monoclinic InB5P6 (Cm, monoclinic); PBE; DOS within ~0.4 eV of EF 0.087 states/eV per atom
orthorhombic InGa2Al2Sb5 (Imm2, orthorhombic); PBEsol; distance from antimony to the furthest atom in its first coordination sphere 2.790 Å
Ge2P2Te, two-dimensional structure; PBEsol; lowest zone-centre optic mode frequency (negative when imaginary) 14.58 cm⁻¹
orthorhombic MgZnO2 (Cmmm, orthorhombic), under biaxial strain of +1.6% in the (001) plane, other dimensions fixed; PET-OMAD-S (machine-learned potential); strain energy Es 4.420 meV/atom; average in-plane stress (σxx + σyy)/2 (tensile > 0) 3.490 GPa
orthorhombic Pd5CoSi2Ge (Amm2, orthorhombic); PBEsol; formation energy from the elements -0.60 eV per atom
rhombohedral TaNbCN (R3m, rhombohedral), (10-10) biaxial strain, ε = -2%; PBEsol; unit cell dimension c 15.07 Å; volumetric mass density 11.79 g/cm^3; nearest-neighbor distance averaged over all atoms 2.158 Å; shortest bond length from Nb to its first coordination sphere 2.147 Å; distance from niobium to the furthest atom in its first coordination sphere 2.278 Å; out-of-plane strain normal to (10-10) 1.465 %
monoclinic InGaPAs (Pm, monoclinic); HSE06@PBE; computed bandgap 1.00 eV
perovskite MgCNi3, under biaxial strain of -2.4% in the (001) plane, other dimensions fixed; PBE; DOS within ~0.2 eV of EF 0.839 states/eV per atom
trigonal WMoSTe3 (P3m1, trigonal), uniaxial [1-100] strain of +2.4%, laterally clamped; r2SCAN (remark: doubtful: so small a gap may close between the k-points); computed bandgap 0.05 eV
tetragonal BaSrRu2O6 (P4/mmm, tetragonal), under biaxial strain of -4.5% in the (001) plane, other dimensions fixed; PBE (remark: doubtful); spin polarization near the Fermi level 5.80 %; max. atomic spin moment ms 0.870 Bohr magnetons
In2GaAl2As5 (R3m); PBE0; computed direct gap Eg,dir 1.660 eV
tetragonal CuSn2ZnO4 (P4mm, tetragonal); r2SCAN+rVV10; DOS within ~0.2 eV of EF 0.267 states/eV per atom
hexagonal WMoSe2Te2 (P-6m2, hexagonal); LDA; elastic modulus C33 69.11 GPa; elastic modulus C44 25.69 GPa; isotropic Poisson ratio (VRH) 0.200
tetragonal InPS4 (I-4, tetragonal), uniaxially strained by +3% along [100]; PBE; effective mass of electrons 0.44 m_0
CoRu3Ni2Si3 (P3m1), on the lattice of CoPt3Ni2Si3; vdW-DF-C09; total magnetic moment per atom 0.28 μB/atom
monoclinic Sc5YN6 (C2/m, monoclinic), uniaxial [100] strain of +3%, laterally clamped; PET-OMat-S (machine-learned potential); strain energy Es 10.94 meV/atom; σ_uniaxial (tensile > 0) 9.148 GPa
H2CdO2, sheet, -1% biaxial strain in its plane; PET-OMat-S (machine-learned potential) (remark: without LO-TO splitting); top zone-centre optical mode 3794 cm⁻¹
ideal β-cristobalite GeO2 (Fd-3m), -1% biaxial strain in the (110) plane; HSE06@PBE; computed bandgap 4.47 eV [experiment: unstrained GeO2 (amorphous): optical gap 5.63 eV]
YGa2 (P6/mmm); PW91; elastic modulus C13 37.82 GPa; elastic modulus C33 96.70 GPa; elastic modulus C44 52.17 GPa; isotropic Poisson ratio (VRH) 0.217; polycrystalline longitudinal sound velocity 4.906 km s⁻¹; polycrystalline transverse sound velocity 2.951 km s⁻¹
trigonal Al2SeS (P3m1, trigonal); HSE06@PBE; computed bandgap 2.01 eV
CuAlTe2 (P3m1), at 6 GPa; B3LYP; computed bandgap 0.80 eV [experiment: CuAlTe2 (chalcopyrite, I-42d) at ambient pressure: band gap 2.06 eV (300 K)]
Al3Nb3N8 (P-6); SevenNet-l3i5 (machine-learned potential); elastic modulus C44 34.48 GPa; isotropic Poisson ratio (VRH) 0.385; polycrystalline longitudinal sound velocity 6.770 km s⁻¹; polycrystalline transverse sound velocity 2.923 km s⁻¹; θD from the mean sound velocity 404.4 K
InGaPSb (Pmm2), on the lattice of InGaAsSb; PBE; lowest zone-centre optic mode frequency (negative when imaginary) 61.30 cm⁻¹
rhombohedral NiCoO2 (R-3m, rhombohedral), (0001) biaxial strain, ε = +1.5%; PBEsol (remark: doubtful); DOS within ~0.2 eV of EF 0.436 states/eV per atom